DFT results

MgZnO₂ (11-20) in No. 166 (thickness t = 6.0 Å) was studied in DFT (PBEsol), where its calculated band-gap energy equals 1.11 eV. In experiments on Mg0.5Zn0.5O (alloy), the band gap is 4.5 eV (film, metastable solid solution).
Within HSE06@PBE, Rb₄HCl₃ (110) in No. 123 (thickness t = 16.1 Å) is found to have a calculated band-gap energy of 3.85 eV.